DFT results

At the r²SCAN level, an O atom (bonded to 1 In, 1 Ga and 1 Zn; 3.16 Å from the defect) at interstitial H (charge -1; as H on metal; nearest metals Zn at 1.7 Å, In at 1.9 Å, Ga at 3.1 Å, Ga at 3.4 Å and Zn at 3.4 Å) in low-density amorphous InGaZnO<sub>4</sub> (5.53 g/cm³) (remark: such values missed their lab check; a learned potential made the glass; usually not the lowest form at this charge) shows a ¹⁷O quadrupolar coupling constant C_Q of 5.10 MHz and a quadrupolar asymmetry parameter η<sub>Q</sub> of 0.62.